DFT results

Compound  Space group  System  Theory  Work function φ [eV]
La3V2N6  I4/mmm  (001) surface, ending in N over La  DFT-r2SCAN  1.84
Ba₉In₄ intermetallic  I4/m  (1 0 0) facet, Ba termination above In  DFT-r2SCAN  2.38
Sr₂Ag₃Au intermetallic  Cm  (2 0 1̄) facet, SrAg termination above Ag  DFT-r2SCAN  2.69
La5AgZn4  P4/mmm  (001) surface, ending in half a plane of Ag over La  DFT-r2SCAN  3.64
MAX-phase Mo₂GaC  -  (101̄0) facet, Ga (out of Mo₂Ga) termination above 2 Mo (out of Mo₂Ga) and 2 C  DFT-r2SCAN  4.20
YCu4Au  F-43m  (100) surface, ending in half a plane of Cu over Y  DFT-r2SCAN  3.65
Zr₃CoNiIrAl₃  P6̄  (101̄0) facet, ZrNiAl termination above Al and Co  DFT-r2SCAN  4.31
FePd₃Pt₄ intermetallic  I4/mmm  (1 0 1) facet, half a plane of Fe termination above Pt  DFT-r2SCAN  4.95
Zr2Ni2GaBi  I-42d  (112) surface, ending in Zr over Zr and 2 Ni  DFT-r2SCAN  3.25
Ni₄GeSi₃  P2₁/m  (0 1 2) facet, GeSi₃ termination above 4 Ni  DFT-r2SCAN  4.77
Ba₃MgO (barium magnesium oxide)  Pm3̄m  (1 0 0) facet, BaMg termination above Ba₂O  r2SCAN+rVV10  2.57
Y₃HfRh₄ intermetallic  P4/mmm  (1 0 0) facet, Y₃Hf termination above 4 Rh  DFT-r2SCAN  3.62
VAuGa  P4/nmm  (101) surface, ending in Au over V  DFT-r2SCAN  3.91
Sc₂NiAl₈ intermetallic  P4/mmm  (0 0 1) facet, 2 Al termination above Ni  DFT-r2SCAN  3.74
gupeiite (Fe₃Si)  -  (1 1 0) facet, Fe₃Si termination above Fe₃Si  DFT-r2SCAN  4.73
TaVW intermetallic  Imma  (0 1 1) facet, Ta termination above W  DFT-r2SCAN  4.26